{"compound": "Sr2Ir2Si", "space_group": "C2/c, monoclinic", "method": "vdW-DF-cx", "density of states within about 0.2 eV of the Fermi level [states/eV per atom]": 0.356}
{"compound": "Ti3FeN(110) surface", "space_group": "Cmcm, orthorhombic", "system": "5.7 Å thick layer", "method": "PET-OMat-S (machine-learned potential)", "surface energy [J/m²]": 2.02}